Calculated properties

tetragonal Cu3GeSe4 in I-42m by r2SCAN meta-GGA => modulus of rigidity 26 GPa, elastic modulus 70 GPa
orthorhombic Hf2Ti2N5 in Cmcm by r2SCAN meta-GGA => formation energy per atom -1.8 eV atom⁻¹